When PdS (P42/m) is measured, the band gap is 1.6 eV (approximate, n-type). At the G0W0 from HSE06 level, vysotskite (PdS) (space group P42/m) (start: HSE06) shows a lowest direct HSE06+G0W0 bandgap of 1.19 eV and an excess of the smallest direct quasiparticle bandgap over the fundamental one in one-shot GW from HSE06 of 0.15 eV.

At the GGA-PBEsol level, Mg₅Rh₆As₆ (space group Im3̄m) shows a formation energy per atom of -0.63 eV atom⁻¹.

At the r2SCAN+rVV10 level, the (210) facet of Sr₃ZrO₅ (space group P4/mbm) shows an E_surf of 1.13 J m⁻².

According to PET-MAD, on structures that it relaxed and DFT didn't, the (001) facet of YbRhGaGe (space group Pnma) (remark: on (001), nearest to Ga and Yb) has a dissociative adsorption barrier of gas-phase H₂ (MLIP, on MLIP-relaxed structures) of 0.45 eV and a MLIP transition-state energy for H₂ dissociation on MLIP-relaxed structures of 0.45 eV.

According to r²SCAN, the (001) facet of La₂BC (space group C2/m) has an E_surf of 0.42 J m⁻².

According to r²SCAN, Cs₂Ba₅Nb₆O₂₁ (space group R3̄m) has a mean surface energy of the equilibrium morphology of 0.41 J m⁻², an area fraction of the dominant facet family in the Wulff shape of 67 %, a flatness of the Wulff construction of 3.57, a Wulff shape elongation of 1 and a ΔEf (5 nm particle) of -2.966 eV atom⁻¹.

According to r²SCAN, the (121) facet of TlAlO₂ (space group Pna2₁) has an E_surf of 0.98 J m⁻².

According to HSE, MgBe2S3 (space group Cc) has a theoretical direct gap Eg^dir of 4.36 eV, a density ρ of 2.29 g/cc and a ΔE vs. competing phases of 64 meV atom⁻¹.

According to r²SCAN, Tl₂MgO₄ (space group Fd3̄m) has a B0 of 126 GPa.

According to r2SCAN+rVV10, the (001) facet of Ge₃₄Sb₅ (space group P1̄) has an E_surf of 0.52 J m⁻².

At the HSE level, Ag₂BeSiO₄ (space group I4̄2d) shows a theoretical bandgap of 3.12 eV.

According to r2SCAN+rVV10, Rb₂ZrSb₂Te₆ (space group C2/m) has a theoretical direct gap Eg^dir of 0.98 eV.

At the r²SCAN level, the (0001) facet of CuBe₃ (space group P6₃/mmc) shows an E_surf of 1.99 J m⁻².

At the r²SCAN level, the (100) surface of NdMgNi4 (space group F-43m) shows an E_surf of 1.65 J m⁻².

At the r²SCAN level, BaTe₂O₆ (space group Cmcm) shows a V/N of 14.7 Å^3/atom.

At the HSE level, CrO(PO₄) (space group Pnma) shows a theoretical direct gap Eg^dir of 3.25 eV.